DFT results

Crystal; System; Method; Remark; Result
a-HfO₂ with a surface OH coverage of 6.7 per nm²; "reaction [C7H5O2]* + Hf(NMe2)4 → NMe2* + [C7H5O2]Hf(NMe2)3* (Hf(NMe2)4 = tetrakis(dimethylamido)hafnium) at a full inhibitor layer of benzoic acid (bound by PhCOOH + OH* → C7H5O2* + H2O; 5.0 per nm²), less one molecule per cell,, at a gas pressure of 10 Pa, in a 1.19 nm² simulation cell"; transition-state theory on HSE06-D3(BJ)//r²SCAN+rVV10; "not checked against measurements; from a constrained structure, not a true saddle; one patch of a glass that a learned potential made; with estimated vibrations"; log10 of the first-order rate constant for reaction of the adsorbed species, in s⁻¹, at 250 °C -31.5
bare TiN(100); "reaction MoCl5 → MoCl4* + Cl* at a full inhibitor layer of phenylphosphonic acid (bound by PhPO3H2 → PC6H6O3* + ½ H2; 4.5 per nm²), 1.78 nm² cell"; r²SCAN+rVV10; "not checked against measurements; the top may be a constrained point on the way into the layer"; "apparent barrier (transition state vs. separated reactants) -0.50 eV; shift of the transition-state energy by the inhibitor, inhibited less uninhibited surface, each at its best site 5.13 eV"
a-SiO₂ with a surface OH coverage of 4.1 per nm²; "reaction [C10H22Si]H* + RuO4 → [C10H22Si]ORuO2(OH)* at a full inhibitor layer of (dimethylamino)dimethyl(octyl)silane (bound by SiMe2(nOct)(NMe2) + H* → SiC10H23* + C2H7N; 2.8 per nm²), less one molecule per cell,, 1.45 nm² supercell"; optB88-vdW//r²SCAN+rVV10; "not checked against measurements; one patch of a glass that a learned potential made; the reference layer relaxed to a lower form; the slab has a lower form"; "apparent barrier (transition state vs. separated reactants) 0.49 eV; surface reaction barrier starting from the adsorbed state 1.06 eV; energy change of reaction from isolated reactants to adsorbed products -0.97 eV"
bare W(110) surface; "reaction MoCp2H2 → C10H11Mo* + H* (by C-H scission; MoCp2H2 = bis(cyclopentadienyl)dihydridomolybdenum) at a full inhibitor layer of butanethiol (bound by BuSH → C4H9S* + ½ H2; 6.1 per nm²), less one molecule per cell,, at a gas pressure of 10 Pa, in a 1.48 nm² simulation cell"; transition-state theory on optB88-vdW//r²SCAN+rVV10; "not checked against measurements; an unconfirmed saddle; assumes that the H is carried off; the inhibitors move aside, over an unknown barrier; the reference layer relaxed to a lower form; with estimated vibrations"; "lg(r_net / s⁻¹) per site, competing pathways excluded, T = 150 °C -7.2; lg(r_net / s⁻¹) per site, competing pathways excluded, T = 250 °C -6.0; lg(r_net / s⁻¹) per site, competing pathways excluded, T = 350 °C -5.1"
bare Cu(111) surface; "reaction [C4H9S]* + Ta(NtBu)(NMe2)3 → NMe2* + [C4H9S]Ta(NtBu)(NMe2)2* (Ta(NtBu)(NMe2)3 = (tert-butylimido)tris(dimethylamido)tantalum) at a full inhibitor layer of butanethiol (bound by BuSH → C4H9S* + ½ H2; 6.1 per nm²), less one molecule per cell,, 1.48 nm² supercell"; optB88-vdW//r²SCAN+rVV10; "not checked against measurements; a product has no bond to the surface, and might desorb; a surface atom is drawn up, over an unknown barrier"; "energy change of reaction from isolated reactants to adsorbed products 1.05 eV; ΔE_rxn (separated reactants → separated products) 3.46 eV"